First-principles data

When Cu2GaScO4 [P-3m1] (keeping the Cu2GaAlO4 lattice) is calculated with PBEsol, the calculated minimum direct band gap is 1.936 eV. When rock-salt GaN [Fm-3m] is calculated with N12, the calculated minimum direct band gap is 2.879 eV. In experiments on GaN (hexagonal, P63mc), the band gap is 3.44 eV (298 K). When SrH2F4 [Fddd] (keeping the CaH2F4 lattice) is calculated with DD-RSH-CAM, the calculated minimum direct band gap is 14.65 eV. When C3H9ClSn [P21/m] is calculated with CAM-B3LYP, the calculated minimum direct band gap is 8.977 eV. We ran HSE06 on BeCd3S4 [I-42m] and found that its calculated minimum direct band gap is 2.723 eV. We ran PBEsol on α-NbO2 [I41/a] and found that its calculated minimum direct band gap is 0.532 eV. When MgMoN2 [P63/mmc] (under biaxial strain of +3% in the (0001) plane, other dimensions fixed) is calculated with LDA, the calculated minimum direct band gap is 1.468 eV. When RbIn2TlSe4 [P-6m2] is calculated with HSE12s, the calculated minimum direct band gap is 1.743 eV and the hole conductivity effective mass (directional harmonic mean) is 0.754 m_0. We ran HSE06@PBE on HfSiO4 [I41/amd] and found that its calculated minimum direct band gap is 7.876 eV. When RbAlAsH [P63mc] is calculated with HLE17, the calculated minimum direct band gap is 2.591 eV. When alpha-Bi2SeO5 (strained +3.6% in shear between [001] and [100]) is calculated with HSE06+D3(BJ), the calculated minimum direct band gap is 4.131 eV and the hole conductivity effective mass (directional harmonic mean) is 1.976 m_0. When AlSbSSe3 [P1] is calculated with HSE06, the calculated minimum direct band gap is 2.479 eV. When NaSr4Ta3O12 [Im-3m] is calculated with MN12-SX, the calculated minimum direct band gap is 4.942 eV. When calcium oxide [P63mc] is calculated with r2SCAN, the calculated minimum direct band gap is 4.164 eV. Measurements on CaO (NaCl structure, Fm-3m) find a smallest direct gap of 6.88 eV (2 K, at X). We ran LDA on C16H24B2P2 [P-1] (at 1 GPa) and found that its calculated minimum direct band gap is 3.829 eV. We ran SCAN0 on cadmium indium sulfide [R-3m] (keeping the CdBi2S4 lattice) and found that its calculated minimum direct band gap is 2.646 eV. In experiments on unstrained CdIn2S4 (spinel, Fd-3m), the smallest direct gap is 2.62 eV (300 K, allowed transition, optical).